Q: What does DFT-LDA give for an arsenic dopant on a silicon site (As$_{\mathrm{Si}}$) in cubic TaIrSi (F$\bar{4}$3m) (1 in 16) (remark: doubtful)?
A: The cell spin magnetic moment is 0.002 μB and the largest atomic spin magnetic moment is 0.000 μB.

Task: estimate the GAM result for Sb substituting for Se in K5CoSeO2 (P4/mmm) (1 in 4).
Answer: cell spin magnetic moment 9 μB and largest atomic spin magnetic moment 2.001 μB